rocksalt magnesium monoxide, Pd$_{Mg}$ center, charge +1, spin 1/2, about D4h symmetry, nucleus: Mg with 6 O at 2.07 to 2.15 Å, 3.01 Å from the atom with the most spin, mean of 8 alike / PBEsol on HSE06 geometries (remark: the isotropic part lacks core polarization) / ²⁵Mg Fermi contact term a$_{iso}$ 0.60 MHz / ²⁵Mg axial hyperfine parameter b (A∥ = a + 2b) -0.12 MHz